Sb on C's site in B4C (space group Cm) (on the 2a site with 6 B neighbours at a mean 1.74 Å) was studied in r2SCAN meta-GGA, where its shortest Sb–B separation, defect charge +1 equals 1.93 Å, its displacement of Sb from the lattice site in charge state +1 equals 0.30 Å, its shortest Sb–B separation, defect charge -1 equals 1.97 Å and its displacement of Sb from the lattice site in charge state -1 equals 0.39 Å.